compound; system; theory; remark; ¹⁷O quadrupole coupling constant (C_Q) [MHz]
amorphous InGaZnO₄ generated with a cooling rate of 270 K/ps; "O atom (bonded to 2 In and 1 Ga; 3.14 Å from the defect) at an O vacancy (charge +2; the missing O was bonded to 1 In, 1 Ga and 1 Zn; nearest metals Zn at 2.1 Å, In at 2.5 Å, Ga at 3.0 Å, Ga at 3.1 Å and Ga at 3.5 Å)"; HSE06 on r2SCAN geometries; "such values missed their lab check; a learned potential made the glass"; 4.84
amorphous InGaZnO_x (In/Ga/Zn molar ratio 2/1/1); "O atom (bonded to 2 In and 1 Ga; 2.93 Å from the defect) at an O vacancy (charge 0; the missing O was bonded to 1 In, 1 Ga and 1 Zn; nearest metals Ga at 1.5 Å, In at 1.9 Å, Zn at 2.5 Å, Ga at 3.4 Å and Zn at 3.5 Å)"; HSE06 on r2SCAN geometries; "such values missed their lab check; a learned potential made the glass"; 5.17